Simulation summary

orthorhombic Cd<sub>3</sub>Mg<sub>2</sub>Se<sub>2</sub>Te<sub>3</sub> in Imm2, #44, at a pressure of 4 GPa by rev-vdW-DF2 → calculated band-gap energy 1.15 eV
monoclinic SrTeF<sub>6</sub> in C2/m, #12 by DD-r2SCANH+SOC → calculated band-gap energy 8.19 eV
cubic Cu<sub>3</sub>V in Fm-3m, #225 by HSEsol → calculated band-gap energy 0.00 eV
Hg2Ge2Bi3As in C2 by HSE06 → calculated band-gap energy 0.00 eV
tetragonal In<sub>5</sub>AgS<sub>4</sub>Se<sub>4</sub> in P-42m, #111 by DD-PBE0 → calculated band-gap energy 1.32 eV
MgCd3S4 in C2/m by HSE06 → calculated band-gap energy 1.53 eV
Al5P2AsN2 in I-4m2 by vdW-DF3-opt1 → calculated band-gap energy 1.23 eV
double perovskite strontium aluminum niobate, +0.5% (110) biaxial strain by HSE06 → calculated band-gap energy 4.47 eV